| Compound | Symmetry | Method | Result |
|---|---|---|---|
| As2Sn2O7 | #227 | DFT-PBEsol | directionally averaged hole effective mass (harmonic mean) 2.941 m_e; G_VRH 75.75 GPa; aggregate Young's modulus Y (VRH) 197.9 GPa; C11 309.4 GPa; C12 100.4 GPa |
| In2PdLi | #225 | DFT-PBE | bulk modulus B0 68 GPa |